HSE06 on r2SCAN geometries run on elemental silicon (Fd-3m), substitutional B on the Si site at the 30° Shockley partial dislocation, Burgers vector 1/6⟨112⟩, line along ⟨110⟩, glide plane (111), core structure: glide set, with its core atoms paired along the line, one defect per 15.4 Å of line (remark: not checked against measurements) finished: most stable charge state (at the core, Fermi level at mid-gap) = -1 e, most stable charge state (in the bulk, Fermi level at mid-gap) = -1 e
HSE06 on r2SCAN geometries run on carborundum (P63mc), Si vacancy at the Si core of the Frank partial of vacancy type, 4H polytype, b = 1/4[0001], ξ along ⟨11-20⟩, faulted (0001) plane, lowest-energy core among those searched, 12.3 Å line length per defect (remark: not checked against measurements; a neighbour fills the vacancy at the core or in the bulk) finished: most stable charge state (at the core, Fermi level at mid-gap) = 1 e, most stable charge state (in the bulk, Fermi level at mid-gap) = 1 e, transition level above the bulk valence band (+2/+1, at the core) = 1.19 eV, transition level above the bulk valence band (+1/0, at the core) = 1.71 eV, transition level above the bulk valence band (0/-2, at the core) = 2.15 eV, transition level above the bulk valence band (+2/+1, in the bulk) = 1.32 eV